First-principles data

crystal	space group	theory	remark	enthalpy of formation [eV/atom]
Pb2VO4	I4/mmm	TPSS	doubtful: it includes the strain energy of another functional's geometry	-1.68
Ca2ZnIn3	Cm	SevenNet-0 (machine-learned potential)	-	-0.42
SrSn4	I4/mmm	DFT-LDA	doubtful: it includes the strain energy of another functional's geometry	-0.27
In2BiSbSe4	P2/m	SOGGA	-	-0.32
Ba3AlO5	I4/mcm	MACE-MPA-0 (machine-learned potential)	-	-2.72
RbInSnBr6	P312	vdW-DF2	doubtful: it includes the strain energy of another functional's geometry	-1.32
Ta2NbSb	P42/mmc	SOGGA11	-	-0.23
Li2SiSSe2	Imm2	PET-OMat-S (machine-learned potential)	-	-0.89
ordered Hf0.75Zr0.25Se1.5Te0.5	P2/m	DFT (r2SCAN)	doubtful: it includes the strain energy of another functional's geometry	-1.42
CaCu2SiO4	I-42m	DFT (r2SCAN)	-	-2.04
Si3Ge2Sn	I-4m2	TM	-	0.07
Sn3S2Te	P-3m1	DFT (PBEsol)	-	-0.39